VGaFe2 in P4/mmm by r2SCAN -> DOS within ~0.2 eV of EF 0.146 states/eV per atom
TaAu2Cu in P4/mmm by HSE06 -> DOS within ~0.2 eV of EF 0.413 states/eV per atom, avg. Fermi velocity vF 8.011 10⁵ m/s
Si2CGe in Pmn21, +1.2% axial strain in the [010] direction by HSE06 -> DOS within ~0.2 eV of EF 0.138 states/eV per atom
Sc2GeTe in R3m by SG4 -> DOS within ~0.2 eV of EF 0.320 states/eV per atom, avg. Fermi velocity vF 4.149 10⁵ m/s, direction-averaged Drude plasma frequency 2.674 eV, ħω_p,ab 2.472 eV, Drude ħω_p (c-axis component) 3.037 eV, bulk resistivity × MFP, directional mean 34.30 10⁻¹⁶ Ω m²
Ni2Sn3 in P-3m1 by vdW-DF2 -> DOS within ~0.2 eV of EF 0.689 states/eV per atom, direction-averaged Drude plasma frequency 6.149 eV, ħω_p,ab 6.230 eV, Drude ħω_p (c-axis component) 5.981 eV, bulk resistivity × MFP, directional mean 9.219 10⁻¹⁶ Ω m², ρλ figure of merit for basal-plane transport 8.891 10⁻¹⁶ Ω m²
WRh in Pmma, (010) plane strained biaxially by +2.4%, remaining dimensions unchanged by r2SCAN -> DOS within ~0.2 eV of EF 0.757 states/eV per atom, avg. Fermi velocity vF 5.134 10⁵ m/s, strain energy per atom 37.73 meV atom⁻¹, average in-plane stress (tensile positive) 16.25 GPa
CuInBi in P63mc, at the lattice parameters of AuInBi by WC -> DOS within ~0.2 eV of EF 0.517 states/eV per atom
LaZnAl3 in I-4m2, on the lattice of LaZnGa3 by PBEsol -> DOS within ~0.2 eV of EF 0.282 states/eV per atom, direction-averaged Drude plasma frequency 3.481 eV, ħω_p,ab 3.721 eV, Drude ħω_p (c-axis component) 2.944 eV, bulk resistivity × MFP, directional mean 25.27 10⁻¹⁶ Ω m², ρλ figure of merit for basal-plane transport 23.04 10⁻¹⁶ Ω m²
LiPdP in F-43m, on the lattice of CuPdP by rMS-RPBEl -> DOS within ~0.2 eV of EF 0.500 states/eV per atom, avg. Fermi velocity vF 7.469 10⁵ m/s
RuB in P-6m2, +1% equibiaxial strain in (10-10) by SCAN -> DOS within ~0.2 eV of EF 0.246 states/eV per atom, avg. Fermi velocity vF 7.212 10⁵ m/s, strain energy per atom 4.446 meV atom⁻¹, average in-plane stress (tensile positive) 7.157 GPa
Ta2Nb7 in C2/m, -2% equibiaxial strain in (100) by r2SCAN -> DOS within ~0.2 eV of EF 1.397 states/eV per atom, strain energy per atom 7.324 meV atom⁻¹, average in-plane stress (tensile positive) -3.024 GPa
Ti3Rh in Fm-3m by vdW-DF-cx (remark: not the ground state) -> DOS within ~0.2 eV of EF 1.596 states/eV per atom, avg. Fermi velocity vF 2.900 10⁵ m/s, spin polarization around the Fermi energy -2.91 %, largest local magnetic moment (spin contribution) 0.308 μ_B
ZrAsP in P4/nmm by OFR2 -> DOS within ~0.2 eV of EF 0.363 states/eV per atom
CdZr2N in R3m by vdW-DF2 -> DOS within ~0.2 eV of EF 0.577 states/eV per atom, avg. Fermi velocity vF 3.360 10⁵ m/s
NbNi2 in P6/mmm by HISS -> DOS within ~0.2 eV of EF 0.766 states/eV per atom, avg. Fermi velocity vF 5.310 10⁵ m/s
MnP-type PdSi, -3.6% axial strain in the [001] direction by PBEsol -> DOS within ~0.2 eV of EF 0.248 states/eV per atom, strain energy per atom 6.677 meV atom⁻¹, uniaxial tensile stress (negative in compression) -4.132 GPa